DFT results

Compound	Symmetry	Case	Theory	Remark	Result
Ti₄GaN₂	Cmcm	-	r2SCAN meta-GGA	-	phonon energy below which half of the resistivity at 77 K lies 20 meV
ordered Hf₀.₅Ti₀.₅N	P4/mmm	calculated at 300 K	r2SCAN meta-GGA	metallic, and in good metals electrons carry most of the heat; the lattice part leaves out scattering by electrons, so may be too high	electronic thermal conductivity by Wiedemann Franz at 300 K 31 W/(m K); lattice thermal conductivity (a) 37 W/(m K); lattice thermal conductivity (b) 37 W/(m K); lattice thermal conductivity (c) 22 W/(m K)